GaSb0.3125As0.6875/Al0.0625Ga0.9375As0.1875Sb0.8125 heterostructure grown on InP(001) by HSE06 with spin–orbit coupling -> electron barrier from the first layer into the second 0.381 eV, hole barrier from the first layer into the second -0.315 eV, calculated first layer's gap 0.628 eV, calculated second layer's gap 0.694 eV
AlAs/In0.375Al0.125Ga0.5P heterostructure grown on GaAs(001) by HSE06 with spin–orbit coupling -> electron barrier from the first layer into the second 0.169 eV, hole barrier from the first layer into the second -0.037 eV, calculated first layer's gap 1.971 eV, calculated second layer's gap 2.104 eV
β-Ga2O3/β-Al0.5In0.25Ga1.25O3 heterostructure grown on β-Al0.25Ga1.75O3(001) by a dielectric-dependent hybrid with spin–orbit coupling -> electron barrier from the first layer into the second 0.168 eV, calculated first layer's gap 5.102 eV, calculated second layer's gap 5.204 eV
SrHfO3/CaZrO3 on LaAl0.25Sc0.75O3(001) by a dielectric-dependent hybrid with spin–orbit coupling (remark: this method failed a lab check: barrier for electrons) -> electron barrier from the first layer into the second -0.112 eV